{"formula": "ZrMoN2", "sg": "P3m1", "case": "neutral N vacancy, under -0.5% of biaxial strain in the (0001) plane (on the ordered crystal's own axes), 36-atom cell", "xc": "GGA-PBEsol", "mean outward shift of the defect site's first shell of neighbours [Å]": -0.010, "largest shift of a host atom [Å]": 0.121}
{"formula": "Ru4Ge3C", "sg": "R3", "case": "neutral Ru vacancy (site 2 of 2), 32-atom cell", "xc": "GGA-PBE", "remark": "doubtful: the result may have an error that comes from the set-up or the analysis", "mean outward shift of the defect site's first shell of neighbours [Å]": 0.420}